Computed values

otherwise clean GaN(10-10) surface, reaction N2H4(g) + C2H5* → N2H3* + C2H6(g) (exchange with a surface group; the molecule's H atom bonds to the surface group's C atom, and the rest of the molecule stays on the surface) at a surface Ga atom, neighbouring N site occupied by H, cell area 1.32 nm² | transition-state theory on r2SCAN+rVV10 (remark: not checked against measurements) | log10(rate/s⁻¹) per free site from the gas at 1 Torr, 700 °C 2.1 | log10(rate/s⁻¹) per free site from the gas at 1 Torr, 900 °C 2.1 | log10(rate/s⁻¹) per free site from the gas at 1 Torr, 1100 °C 2.1 | log10 k (s⁻¹) for barrier crossing from the adsorbed state, 700 °C 3.6 | log10 k (s⁻¹) for barrier crossing from the adsorbed state, 900 °C 5.3 | log10 k (s⁻¹) for barrier crossing from the adsorbed state, 1100 °C 6.6